Calculated properties

Cr2GeTe3 (P21/m) / r2SCAN+rVV10 / ΔE$_f$: -0.34 eV per atom
Be$_3$Pd$_2$Fe (P4/mmm) / DFT (r2SCAN) / ΔE$_f$: -0.37 eV per atom